{"formula": "gas-phase dissociative electron attachment e⁻ + MoO2(OEt) → MoO(OEt) + O⁻", "xc": "CCSD(T)//ωB97X-D3(BJ)", "remark": "not checked against measurements; some of this molecule's thresholds have a large triples correction", "thermochemical threshold energy at 0 K [eV]": 5.04}
{"formula": "titanium nitride (TiN)", "sg": "No. 225", "case": "freestanding 4.02-nm-thick (100)-oriented thin film, thickness of 19 atomic planes", "xc": "RPBE on rescaled r2SCAN geometries", "remark": "not checked against measurements", "excess energy over the bulk crystal (0 K) [eV/atom]": 0.030, "excess energy per nominal surface area (0 K) [J/m²]": 1.02}
{"formula": "HfO₂ (Pca2₁) doped with Ce at 6.25% of the cation sublattice", "case": "(001) thin film under -2% epitaxial strain, equal biaxial, one Hf₃₀Ce₂O₆₄ SQS supercell, single-domain, Cartesian 1 along the longest lattice vector of the polar cell, 3 along +P with fluorite as the zero of polarization", "xc": "DFT (r2SCAN)", "remark": "not checked against measurements", "elastic constant C44 [GPa]": 98, "elastic constant C55 [GPa]": 100, "elastic constant C66 [GPa]": 148}
{"formula": "pristine (-111) facet of m-HfO₂", "case": "surface Hf atom (bonded to 7 O, and to Cl of the adsorbate; 1.5 Å below the adsorbate-free surface's top heavy atom) beside the adsorbed product of the step HfCl3* → HfCl2* + Cl* (earlier: HfCl4 dissociates at its bond to Cl), adsorbate coverage of 0.76 per nm²", "xc": "PBEsol ΔSCF on r2SCAN+rVV10 geometries", "remark": "its lab check passed, but had no case like this; the product may have lower forms; less sure for a transition metal in a compound", "core-level Hf 4f7/2 binding-energy shift (relative to the substrate's own line) [eV]": 0.03}
{"formula": "C₂H₆ adsorbed on the Ru(0001) surface", "xc": "detailed balance with unit sticking on optB88-vdW//rev-vdW-DF2", "remark": "the same calculation in rev-vdW-DF2 missed its lab check on binding energies", "log10 of the desorption rate constant in s⁻¹ (200 °C)": 11.1, "log10 of the desorption rate constant in s⁻¹ (300 °C)": 11.5, "log10 of the desorption rate constant in s⁻¹ (400 °C)": 11.8}
{"formula": "COH(ads) → CO(ads) + H(ads) on Si-terminated NiSi₂(111)", "xc": "harmonic transition-state theory on RPBE//rev-vdW-DF2", "log10 of the forward rate constant in s⁻¹ (200 °C)": 8.5, "log10 of the forward rate constant in s⁻¹ (300 °C)": 9.3, "log10 of the forward rate constant in s⁻¹ (400 °C)": 9.8, "log10 of the backward rate constant in s⁻¹ (300 °C, per site at unit coverages)": 0.1}
{"formula": "a free-standing (101) film of 6 cation layers cut from tetragonal (P42/nmc) HfO2", "case": "indexed on a 3.6 × 3.6 × 5.2 Å cell, bare, doped with 1 Be for Hf and 1 O vacancy per 45 Å² cell, dopants in the second cation layer", "xc": "r2SCAN+rVV10", "remark": "not checked against measurements; the doped film is only metastable; the k-mesh can miss a band edge", "ionisation energy (face near the dopants) [eV]": 6.31, "ionisation energy (far face) [eV]": 7.16, "electron affinity (face near the dopants) [eV]": 1.86, "electron affinity (far face) [eV]": 2.71, "computed band gap (counting any surface states) [eV]": 4.45}
{"formula": "the aqueous cleavage of the Si-Si bond of SiH(OH)-Si on an edge of a ten-atom cage cut from silicon and capped with H, as on a (100) face (a cluster model of silicon) by OH⁻", "case": "3 further explicit waters, etchant at 1 mol/L, an alternative to the lowest path found, direct path with no adduct", "xc": "PBE0-D3(BJ)/SMD//B3LYP-D4", "remark": "this method missed its lab check", "Gibbs energy barrier at 25 °C (largest rise from the reactants or any minimum reached first) [kJ/mol]": 66.1}